Q: What does r2SCAN+rVV10 give for HfSnBi (space group P4/nmm)?
A: The density of electronic states at ε_F is 0.42 per eV per atom.

Q: What does r²SCAN give for RuO2F2 (space group P41212)?
A: The density of electronic states at ε_F is 0.35 per eV per atom.

Q: What does r2SCAN+rVV10 give for AuAs3Te4 (space group I4/mmm)?
A: The density of electronic states at ε_F is 0.43 per eV per atom.

Q: What does r²SCAN give for TaRhIrAl (space group I-4m2)?
A: The density of electronic states at ε_F is 0.21 per eV per atom.

Task: estimate the r2SCAN+rVV10 result for Y8Pt3Te4S (space group R-3m).
Answer: density of electronic states at ε_F 0.67 per eV per atom

Q: What does r²SCAN give for NbV2Au2 (space group I4/mmm)?
A: The density of electronic states at ε_F is 0.58 per eV per atom.

Q: What does r²SCAN give for Sr2Mg4AlSn3 (space group P-4m2)?
A: The density of electronic states at ε_F is 0.27 per eV per atom.

Task: estimate the r²SCAN result for ThNiSiH (space group P3m1).
Answer: density of electronic states at ε_F 0.42 per eV per atom

Task: estimate the r²SCAN result for Zr5Zn2 (space group C2/c).
Answer: density of electronic states at ε_F 0.66 per eV per atom

Q: What does r²SCAN give for Sc5NiPt4 (space group P4/mmm)?
A: The density of electronic states at ε_F is 0.57 per eV per atom.

Task: estimate the r²SCAN result for MnFe14Ir (space group Cmmm).
Answer: density of electronic states at ε_F 0.57 per eV per atom

Q: What does r²SCAN give for LaYCu2 (space group Amm2)?
A: The density of electronic states at ε_F is 0.77 per eV per atom.

Task: estimate the r²SCAN result for Ta3W2Mo3 (space group Pmmm).
Answer: density of electronic states at ε_F 0.46 per eV per atom

Q: What does r²SCAN give for Sc4Rh5Ga (space group P4/mmm)?
A: The density of electronic states at ε_F is 0.24 per eV per atom.

Task: estimate the r²SCAN result for MgAgAl3 (space group P21/m).
Answer: density of electronic states at ε_F 0.28 per eV per atom

Q: What does r²SCAN give for RhCu14Zn (space group Amm2)?
A: The density of electronic states at ε_F is 0.36 per eV per atom.

Q: What does r²SCAN give for Sc4Pd2AuZn (space group R-3m)?
A: The density of electronic states at ε_F is 0.63 per eV per atom.

Task: estimate the r²SCAN result for Hf5Si3N (space group P63/mcm).
Answer: density of electronic states at ε_F 0.30 per eV per atom

Q: What does r²SCAN give for Ba2RhPt3Ge4 (space group P-4m2)?
A: The density of electronic states at ε_F is 0.57 per eV per atom.

Task: estimate the r2SCAN+rVV10 result for Sr2CaPt (space group Cmcm).
Answer: density of electronic states at ε_F 0.44 per eV per atom

Q: What does r²SCAN give for Hf4Zn2In5 (space group P2/m)?
A: The density of electronic states at ε_F is 0.26 per eV per atom.

Q: What does r²SCAN give for 1T-LiTiS2 (space group P-3m1)?
A: The density of electronic states at ε_F is 0.31 per eV per atom.

Q: What does r²SCAN give for CeNiScSe3 (space group Cmcm)?
A: The density of electronic states at ε_F is 0.030 per eV per atom.

Task: estimate the r2SCAN+rVV10 result for GdSbSe (space group P4/nmm).
Answer: density of electronic states at ε_F 0.017 per eV per atom